Simulation summary

ScSbSe2Te [R3m], +1.6% biaxial strain in the (0001) plane
functional: PBE+D3(BJ)
ε⊥ (normal to the (0001) plane): -1.086 %

HfTi4Se10 [P-3m1], -2.4% biaxial strain in the (0001) plane
functional: PBE+D3(BJ)
ε⊥ (normal to the (0001) plane): 1.151 %